Computed values

* thermal ALD of Ru on Ru(0001) from Ru(cymene)(chd), then NH3, then H2, doses: 10 Pa for 2 s then 100 Pa for 10 s then 100 Pa for 10 s, with 5 s purges, chd: 1,3-cyclohexadiene, cymene: p-cymene: a mean-field microkinetic model on r2SCAN+rVV10//rev-vdW-DF2 (worse than guessing on published processes) (remark: this model missed its lab check; the model has no sink for the precursor's carbon, so any that stays limits growth; no growth of Ru, with solid C favoured; that may be false, as this functional puts deposition too far uphill) net per-cycle Ru growth at 300 °C 0.034 atoms/nm²